crystal; symmetry; case; theory; result
LaTc2C2; Fddd; -; r²SCAN; volume 14 Å³ per atom
B₂La₃N₃; P2/m; -; r²SCAN; "permittivity at 633 nm (ε1) 4.7; permittivity at 633 nm (ε2) 6.6"
OS₃Zn₄; P4̄3m; -; HSE; "calculated least direct gap 2.29 eV; calculated band gap with spin-orbit coupling 2.27 eV"
F₆Ga₂Ti; P3̄m1; -; r2SCAN+U+rVV10; "energy above hull 181 meV/atom; density 3.34 g/cm³"
Tl2SrTe2; R-3m; -; r2SCAN + SOC; "valence spin splitting 0.00 meV; valence spin splitting coefficient α 0.00 eV Å; conduction spin splitting 0.00 meV; conduction spin splitting coefficient α 0.00 eV Å"
CuPrSn₂; Cmcm; -; r²SCAN; "absorption of a small sphere in water (400 to 700 nm) 15 μm²/μm³; absorption of a small sphere in water (700 to 1350 nm) 4.3 μm²/μm³"
CoMoO₆Sr₂; P2₁/c; -; r2SCAN+U; "electrons per atom (filled shells, Co 3d) 7.1; band centre from the valence band top (filled shells, Co 3d) -2.60 eV; electrons per atom (filled shells, Mo 4d) 3.3; band centre from the valence band top (filled shells, Mo 4d) -4.93 eV; electrons per atom (filled shells, O 2p) 5.1; band centre from the valence band top (filled shells, O 2p) -2.88 eV"
NaCo(SO₄)F·2H₂O; P2₁/m; -; r2SCAN+U; "quadrupole coupling size (Co) 103 MHz; highest NQR line (Co) 21.8 MHz; field gradient Vzz (S) -1.85 ×10²¹ V/m²; field gradient's asymmetry (S) 0.36; quadrupole coupling size (S) 3.10 MHz; highest NQR line (S) 1.58 MHz"
H₄RaS₃; Pmc2₁; -; HSE; calculated band gap 4.8 eV
AuGeP₂; I4̄2d; -; r²SCAN; "mean Bader basin volume (Au) 24.0 Å³; mean Bader basin volume (Ge) 17.1 Å³; mean Bader basin volume (P) 20.9 Å³"
AgGa₂LiSe₄; I4̄; -; r²SCAN; "electron mass (in the ab plane) 0.19 m_e; electron mass (along c) 0.20 m_e"
CoMgMn₃O₈; C2/m; -; r2SCAN+U; "field gradient Vzz (Mg) -1.72 ×10²¹ V/m²; field gradient's asymmetry (Mg) 0.16; quadrupole coupling size (Mg) 8.26 MHz; highest NQR line (Mg) 2.47 MHz; field gradient Vzz (Co) 14.0 ×10²¹ V/m²; field gradient's asymmetry (Co) 0.14"
Ta2CuAu; Pmm2; -; r²SCAN; resistivity times mean free path along worst axis 23.4 ×10⁻¹⁶ Ω m²
MgNb4Ru5; P4/mmm; -; r²SCAN; "nearest neighbours (Nb–Ru) 2.63 Å; nearest neighbours (Mg–Ru) 2.80 Å"
AlNNa₃O₉P₃; P2₁3; -; r²SCAN; "electrons per atom (filled shells, N 2p) 4.4; band centre from the valence band top (filled shells, N 2p) -4.21 eV"
AuBa₄In₃; P4/mmm; -; r²SCAN; "log moment slope with log volume 8.35; hydrostatic bulk modulus 25.3 GPa"
GaSn₄Te₅; Immm; -; r2SCAN+rVV10; "states at the Fermi level per eV per atom of its element (Ga 4s) 0.43; states at the Fermi level per eV per atom of its element (Ga 4p) 0.11; states at the Fermi level per eV per atom of its element (Sn 5s) 0.12; states at the Fermi level per eV per atom of its element (Sn 5p) 0.15; states at the Fermi level per eV per atom of its element (Te 5s) 0.018; states at the Fermi level per eV per atom of its element (Te 5p) 0.32"
B₂Fe₇Sc₃; R3̄m; -; r²SCAN; energy of formation -0.3 eV per atom
AsCl₂Rb₅Se₄; Amm2; -; r2SCAN+rVV10; "hole mass (along b) 1.4 m_e; hole mass (along c) 1.8 m_e"
AlH₂KMg₃O₁₂Si₃; P1; -; r²SCAN; "electron mass (at 3° from b) 0.50 m_e; electron mass (at 3° from the normal to the bc plane) 0.51 m_e; electron mass (normal to the ab plane) 0.72 m_e"
AlAu₃Y; P2₁/m; -; r²SCAN; states at Fermi level with spin-orbit coupling 0.34 per eV per atom
Ba₂CoIr₃O₁₂; C2/m; -; r2SCAN+U; volume 13 Å³ per atom
CCa₄N₄; Pnma; -; r²SCAN; "electrons per atom (filled shells, C 2p) 2.0; band centre from the valence band top (filled shells, C 2p) -6.62 eV; electrons per atom (filled shells, N 2p) 4.5; band centre from the valence band top (filled shells, N 2p) -2.26 eV"
Y2Rh2In; C2/c; -; r²SCAN; "plasma frequency 2.78 eV; rms Fermi velocity 3.22 ×10⁵ m/s; resistivity times mean free path 22.7 ×10⁻¹⁶ Ω m²; lowest plasma frequency 2.13 eV; highest plasma frequency 3.29 eV; resistivity times mean free path along best axis 17.1 ×10⁻¹⁶ Ω m²"
IrRhSr₆; Amm2; -; r2SCAN+rVV10; "states at the Fermi level per eV per atom of its element (Sr 4d) 0.51; states at the Fermi level per eV per atom of its element (Rh 4d) 0.31; states at the Fermi level per eV per atom of its element (Ir 5d) 0.29"
ScZnGaSn; Pmmm; -; r²SCAN; "width of hyperbolic range 0.00 eV; mean interband ε2 from 800 to 2500 nm 33"
AgPdSn₂; P3̄m1; -; r²SCAN; "electrons per atom (filled shells, Sn 5p) 2.6; band centre from the Fermi level (filled shells, Sn 5p) -2.95 eV"
Ir₂YZn₄; P4₂/mnm; -; r²SCAN; volume 16 Å³ per atom
Co₂Sn₂TaV; Pm; recoil-free γ-ray resonance absorption by tin-119; r²SCAN; mean isomer shift against CaSnO3 or SnO2 1.43 mm/s
La4YTe5; I4/mmm; -; r2SCAN+rVV10; "elastic constant (C11) 91.9 GPa; elastic constant (C12) 72.6 GPa; elastic constant (C13) 20.6 GPa; elastic constant (C33) 148 GPa; elastic constant (C44) 9.7 GPa; elastic constant (C66) 71.3 GPa"
GdTl; P4/mmm; -; r²SCAN; volume 27 Å³ per atom
F₆FeHg; P1̄; -; r2SCAN+U; "mean Bader basin volume (Hg) 18.8 Å³; mean Bader basin volume (Fe) 6.4 Å³; mean Bader basin volume (F) 14.5 Å³"